Simulation summary

Calculations on an O vacancy in amorphous InGaZnO4 of low density (4.75 g/cm³) (168-atom sample no. 2, Fermi level at the conduction band minimum, against ½O2) with HSE06 (relaxed in HSE06) (remark: a learned potential made the glass; not checked against measurements; the highest saddle's energy is only estimated) yield a lowest formation energy plus long-range migration barrier (charge +2) of 4.81 eV.